V_In near the Al<sub>2</sub>O<sub>3</sub>/In<sub>0.5</sub>Ga<sub>0.5</sub>As(110) interface, 2.6 Å into the In0.5Ga0.5As from interface 2, the lower (110) face of In0.5Ga0.5As against Al2O3, at a site bonded to 4 As by r²SCAN (remark: one site in one model; one charge is only metastable; includes a wider rearrangement of the stack; the carrier is trapped on other atoms nearby; the defect moves or rebonds away from this site; not converged with the cell's size; an unsure charge correction; the same calculation in HSE06 missed its lab check) → E(-1/-2) − E<sub>V</sub>, with E<sub>V</sub> of In<sub>0.5</sub>Ga<sub>0.5</sub>As 0.78 eV